Calculated properties

Crystal, Symmetry, Case, Functional, Remark, Result
HfO2 (hafnium oxide), Pca2_1, "H_i, net spin 0 μB at charge +1 and 1 μB at charge 0", HISS + one-dimensional multiphonon theory with HSE06 coupling, "one charge is never the lowest (negative U); from an extrapolated curve; other routes probably dominate; near or past the s-wave limit, so it only shows fast capture; such values missed their lab check badly, and real capture can be far faster", direct MPE electron capture cross section at 300 K (initial charge +1) 3.3e-15 cm²
beta-Si3N4, -, "Sn_Si, net spin 0 μB at charge 0 and 1 μB at charge -1", HISS + one-dimensional multiphonon theory with HSE06 coupling, "one charge is never the lowest (negative U); near or past the s-wave limit, so it only shows fast capture; such values missed their lab check badly, and real capture can be far faster", direct MPE electron capture cross section at 300 K (initial charge 0) 2.8e-15 cm²
GaN (gallium nitride), -, "N_i, net spin 1 μB at charge 0 and 0 μB at charge -1", DD-r2SCAN + one-dimensional multiphonon theory with HSE06 coupling, "other routes probably dominate; such values missed their lab check badly, and real capture can be far faster", direct MPE electron capture cross section at 300 K (initial charge 0) 2e-19 cm²
4H-SiC, P6_3mc, "Ir_Si, on the hexagonal site of Si, net spin 0 μB at charge +1 and 1 μB at charge 0", HISS + one-dimensional multiphonon theory with HSE06 coupling, "from an extrapolated curve; other routes probably dominate; such values missed their lab check badly, and real capture can be far faster", direct MPE electron capture cross section at 300 K (initial charge +1) 2.9e-20 cm²
InGaZnO4 (indium gallium zinc oxide), P2/m, "N_i, with its cations ordered, net spin 0 μB at charge +5 and 1 μB at charge +4", HISS + one-dimensional multiphonon theory with HSE06 coupling, "one charge is never the lowest (negative U); an unsure charge correction; other routes probably dominate; such values missed their lab check badly, and real capture can be far faster", direct MPE electron capture cross section at 300 K (initial charge +5) 2.9e-22 cm²